First-principles data

Formula; Space group; System; Method; Remark; Result
bixbyite In2O3(111) with a bridging hydroxyl coverage of 3.4 OH/nm²; -; reaction O-H* + SnMe(NMe2)3 → O-SnMe(NMe2)2* + HNMe2 (first ligand exchange), slab model with a 1.78 nm² lateral cell; transition-state theory on HSE06-D3(BJ)//r²SCAN+rVV10; "r2SCAN+rVV10 missed its lab check on barriers; a barrierless path may exist; the products lie above the transition state; the saddle may be that of another motion"; "log₁₀ of the first-order rate constant for crossing the barrier from an intermediate, in s⁻¹, at 100 °C 11.1; log₁₀ of the first-order rate constant for crossing the barrier from an intermediate, in s⁻¹, at 200 °C 11.5; log₁₀ of the first-order rate constant for crossing the barrier from an intermediate, in s⁻¹, at 300 °C 11.7; log₁₀ of the first-order rate constant for crossing the barrier from an intermediate, in s⁻¹, at 400 °C 11.9"
perovskite polymorph of CdHfO3; -; R3c phase, no external stress, a ≤ b ≤ c in pseudocubic notation; PBEsol; the same calculation in r2SCAN+rVV10 missed its lab check; "ratio of the soft-mode dielectric strength to the ionic permittivity along a 0.15; ratio of the soft-mode dielectric strength to the ionic permittivity along b 0.15"
dissociation of adsorbed (CH3)2NNH2 to adsorbed N(CH3)2 and NH2 on the Ru(0001) surface with CO preadsorbed at a coverage of 9.8 nm⁻²; -; slab area 1.02 × 10⁻¹⁴ cm² per cell; r²SCAN+rVV10//rev-vdW-DF2; "the same calculation in rev-vdW-DF2 missed its lab check on clean surfaces' barriers; the layer rearranges into a higher form than its reference, and a lower one may exist"; "energy barrier for the surface reaction from the adsorbed initial state 1.17 eV; ΔΔE_TS (covered − clean, each vs. gas phase) 1.02 eV"
Al3YN4; Cm, monoclinic; point defect Ce_Al, ordered compound, not a random alloy, Wyckoff site 2a, 4 × N at d_avg = 1.96 Å; DD-RSH-CAM; not checked against measurements; luminescence band width at 300 K for capture of an electron by the defect with charge +1 0.68 eV